First-principles data

MS-B86bl run on tetragonal As2 Ga4 P1 Sb1 in P4̄m2, neutral antimony-site vacancy (V_Sb), relative to the pure elements, supercell of 32 atoms finished: formation energy = 2.6 eV
PET-OMat-S (machine-learned potential) run on rhombohedral Ge1 Si14 Sn1 in R3m, neutral silicon-site vacancy (V_Si) (site 14 of 14), relative to the pure elements, supercell of 48 atoms finished: formation energy = 0.9 eV
r²SCAN+D3(BJ)-ATM+SOC run on monoclinic Cu4 Si2 Y3 in C2/m, neutral yttrium-site vacancy (V_Y) (site 2 of 2), relative to the pure elements, supercell of 27 atoms (remark: doubtful: it includes the strain energy of another functional's geometry) finished: formation energy = 4.6 eV
DFT-r2SCAN run on orthorhombic As1 In8 P7 in Pmmm, neutral indium-site vacancy (V_In) (site 3 of 4), relative to the pure elements, supercell of 32 atoms (remark: doubtful) finished: formation energy = 2.3 eV
PET-OMat-S (machine-learned potential) run on monoclinic Al5 As3 Ga1 Sb3 in Pm, neutral antimony-on-gallium antisite defect (Sb_Ga), relative to the pure elements, supercell of 48 atoms finished: formation energy = 1.6 eV
DFT-PBEsol run on Cd3Zn2SeTe4 in R3m, neutral Te vacancy (site 3 of 4), 40-atom cell, from the pure elements finished: formation energy = 2.8 eV
DFT-PBEsol run on tetragonal F2 Hg1 Tl2 in I4/mmm, neutral interstitial thallium (Tlᵢ), relative to the pure elements, supercell of 25 atoms finished: formation energy = 1.1 eV
DFT-r2SCAN run on tetragonal Ga1 Mn1 Pd2 in I4/mmm, neutral manganese-on-palladium antisite defect (Mn_Pd), relative to the pure elements, supercell of 32 atoms finished: formation energy = 0.9 eV
r²SCAN+D3(BJ) run on tetragonal As5 Ga1 In4 in I4̄, neutral indium-site vacancy (V_In), relative to the pure elements, supercell of 40 atoms finished: formation energy = 4.0 eV
PET-OMat-S (machine-learned potential) run on monoclinic In5 Sn2 in C2/m, neutral tin-site vacancy (V_Sn), 28-atom cell, In-rich growth conditions finished: formation energy = 0.3 eV
r²SCAN+rVV10 run on MnWO4 in Cmcm, neutral W vacancy, 36-atom cell, from the pure elements (remark: not the ground state) finished: formation energy = 9.6 eV
SG4 run on rhombohedral Ag2 I6 Tc1 in R3̄, neutral interstitial lithium (Liᵢ), relative to the pure elements, supercell of 36 atoms (remark: doubtful: it includes the strain energy of another functional's geometry) finished: formation energy = -1.8 eV
AM05 run on MgTiPd in P4/nmm, neutral Pd-on-Ti antisite, 54-atom cell, from the pure elements (remark: doubtful: it includes the strain energy of another functional's geometry) finished: formation energy = 0.5 eV
r²SCAN-L run on AlB6P5As2 in Cm, neutral As vacancy (next to 1 B), 42-atom cell, from the pure elements (remark: doubtful: it includes the strain energy of another functional's geometry) finished: formation energy = -1.7 eV
DFT-r2SCAN run on rhombohedral Cl6 Cs1 I1 in R3̄m, neutral interstitial lithium (Liᵢ), relative to the pure elements, supercell of 32 atoms (remark: doubtful: the cell's symmetry or starting geometry may have kept it from a lower structure) finished: formation energy = -2.5 eV
DFT-PBEsol run on tetragonal Al1 Hf9 In2 in P4/mmm, neutral indium-site vacancy (V_In), relative to the pure elements, supercell of 24 atoms finished: formation energy = 3.6 eV
BEEF-vdW run on CaMg3O4 in Pmmm, neutral O vacancy (site 2 of 3), 32-atom cell, from the pure elements finished: formation energy = 6.7 eV
DFT-r2SCAN run on trigonal Cd1 S2 Te1 Zn2 in P3m1, neutral cadmium-site vacancy (V_Cd), relative to the pure elements, supercell of 24 atoms (remark: doubtful) finished: formation energy = 3.2 eV
DFT-r2SCAN run on V6Al2C in Immm, neutral V vacancy (14-fold site), 36-atom cell, from the pure elements finished: formation energy = 3.4 eV
DFT-HSE06 run on monoclinic Bi2 Ca1 O8 Ru1 in P2/m, neutral bismuth-site vacancy (V_Bi), relative to the pure elements, supercell of 24 atoms (remark: doubtful: it includes the strain energy of another functional's geometry) finished: formation energy = 6.1 eV
DFT-HSE06 run on CaPd2GaGe in P4/nmm, neutral Ga interstitial, 30-atom cell, from the pure elements (remark: doubtful: it includes the strain energy of another functional's geometry) finished: formation energy = 1.5 eV
PET-MAD-S 1.6+D3(BJ) (machine-learned potential) run on rhombohedral S1 Sb4 Te2 in R3̄m, neutral antimony-on-sulfur antisite defect (Sb_S), relative to the pure elements, supercell of 28 atoms finished: formation energy = 1.0 eV
r²SCAN+rVV10+SOC run on trigonal C3 Nb1 Ta1 V1 in P3m1, neutral tantalum-site vacancy (v_Ta) (site 2 of 2), relative to the pure elements, supercell of 48 atoms finished: formation energy = 4.1 eV
PBEsol+D3(BJ) run on triclinic As4 Ga7 N1 P2 in P1, neutral gallium-site vacancy (V_Ga) (site 4 of 7), relative to the pure elements, supercell of 28 atoms (remark: doubtful: it includes the strain energy of another functional's geometry) finished: formation energy = 3.4 eV
DFT-r2SCAN run on trigonal Cu1 Ir1 Mg3 Y3 Zn1 in P3, neutral magnesium-on-yttrium antisite defect (Mg_Y), relative to the pure elements, supercell of 27 atoms finished: formation energy = 1.0 eV
r²SCAN+SOC run on hexagonal Pt1 V3 Zr2 in P6₃/mmc, neutral vanadium-on-zirconium antisite defect, relative to the pure elements, supercell of 36 atoms (remark: doubtful: it includes the strain energy of another functional's geometry) finished: formation energy = 1.2 eV
r²SCAN+D3(BJ)+SOC run on monoclinic Ga2 N4 Sc1 Y1 in P2/m, neutral nitrogen-on-scandium antisite defect (N_Sc), relative to the pure elements, supercell of 32 atoms finished: formation energy = 7.5 eV
DFT-r2SCAN run on cubic Fe1 Hf1 Mn1 Zr1 in F4̄3m, neutral iron-on-manganese antisite defect (Fe_Mn), relative to the pure elements, supercell of 32 atoms (remark: doubtful: it includes the strain energy of another functional's geometry) finished: formation energy = -0.4 eV
DFT-r2SCAN run on tetragonal Au1 Ti2 in I4/mmm, neutral interstitial hydrogen (Hᵢ), 27-atom cell, Ti-rich growth conditions finished: formation energy = -0.5 eV
PET-OMat-S (machine-learned potential) run on tetragonal Ge2 La1 Nb1 O8 in I4̄, neutral niobium-site vacancy (V_Nb), relative to the pure elements, supercell of 60 atoms finished: formation energy = 12.3 eV
DFT (LDA) run on trigonal Al6 Ni1 Zn2 in P31m, neutral aluminum-site vacancy (V_Al) (4-fold site), relative to the pure elements, supercell of 27 atoms (remark: doubtful: it includes the strain energy of another functional's geometry) finished: formation energy = 1.3 eV
DFT-PBEsol run on monoclinic Al1 Ga2 N1 P2 in Cm, neutral interstitial phosphorus (Pᵢ), relative to the pure elements, supercell of 36 atoms (remark: doubtful: a reported test of magnetic order or of stability may not show what is said of it) finished: formation energy = -1.8 eV